Calculated properties

Q: What does DFT-PBE give for the trigonal B2NP(11-20) surface in P3m1, trigonal (thickness t = 7.2 Å) (remark: doubtful: it includes the strain energy of another functional's geometry)?
A: The surface energy is -0.1 J/m².

Q: What does DFT-PBEsol give for the cubic VCo2Sn(110) surface in Fm-3m, cubic (thickness t = 8.4 Å)?
A: The surface energy is 1.6 J/m².

In the lab, Ti (phase not stated) shows a mean surface energy of 1.69 J/m² (at melting point).
Task: estimate the DFT-PBE result for the fcc Ti(110) surface (thickness t = 7.2 Å) (remark: doubtful: it includes the strain energy of another functional's geometry).
Answer: surface energy 1.9 J/m²

Q: What does WC give for the hexagonal ZrTi2(10-10) surface in P6/mmm, hexagonal (thickness t = 12.1 Å) (remark: doubtful: it includes the strain energy of another functional's geometry)?
A: The surface energy is 2.2 J/m².

Q: What does DFT-PBEsol give for the monoclinic CoNiB2(100) surface in C2/m, monoclinic (thickness t = 7.2 Å)?
A: The surface energy is 2.5 J/m².

Q: What does DFT-PBE give for the rhombohedral CaCu2ZrSn2(11-20) surface in R3m, rhombohedral (thickness t = 4.5 Å)?
A: The surface energy is 1.1 J/m².

Task: estimate the DFT-PBEsol result for the monoclinic Zn5S3Se2(100) surface in C2, monoclinic (thickness t = 8.6 Å).
Answer: surface energy 0.9 J/m²

Task: estimate the SevenNet-0 (machine-learned potential) result for the (11-20) surface of CoCu in P-6m2 (3.7 Å film).
Answer: surface energy 2.0 J/m²

Q: What does DFT-PBE give for the orthorhombic NiPdGe2(010) surface in Pmn21, orthorhombic (thickness t = 11.3 Å)?
A: The surface energy is 1.4 J/m².

Q: What does PET-MAD-S 1.6 (machine-learned potential) give for the (110) surface of In2Si2O7 in C2/m (15.7 Å film)?
A: The surface energy is 1.0 J/m².

Q: What does DFT (LDA) give for the zinc-blende AlP(110) surface in F-43m, cubic (thickness t = 7.7 Å) (remark: doubtful: it includes the strain energy of another functional's geometry)?
A: The surface energy is 1.1 J/m².

Q: What does DFT-PBE give for the tetragonal IrO2(001) surface in P42/mnm, tetragonal (thickness t = 7.9 Å) (remark: doubtful: it includes the strain energy of another functional's geometry)?
A: The surface energy is 2.5 J/m².

Task: estimate the DFT-PBEsol result for the trigonal AgIn(11-20) surface in P3m1, trigonal (thickness t = 9.4 Å).
Answer: surface energy 0.6 J/m²

Task: estimate the DFT-PBEsol result for the (110) surface of Li2ClBr in P4/mmm (10.7 Å film) (remark: doubtful: it includes the strain energy of another functional's geometry).
Answer: surface energy 0.2 J/m²

Q: What does MEAM (force field) give for the monoclinic CoNi2(100) surface in C2/m, monoclinic (thickness t = 18.0 Å)?
A: The surface energy is 1.7 J/m².

Q: What does DFT-PBEsol give for the (100) surface of ThCu2Si2 in I4/mmm (6.1 Å film)?
A: The surface energy is 1.9 J/m².